Computed values

Calculations on intact adsorbed CoCp(CO)2 on surface-fluorinated (-111)-oriented monoclinic HfO₂ (fluorine areal density 18.3 nm⁻²) (adsorbed at a surface density of 0.76 × 10¹⁴ per cm²) with r²SCAN on r²SCAN+rVV10 geometries (remark: the surface is metastable, as it has a lower form; a bond of the surface opens) yield a shift of the vacuum level by the adsorbate (relative to the adsorbate-free surface) of -0.88 eV.